- ordered AlSb₀.₇₅As₀.₂₅ in P4̄3m, substitutional Er impurity at the Al site, an ordered alloy: r²SCAN+rVV10 Bader charge on Er for defect charge state q = 0 1.65 e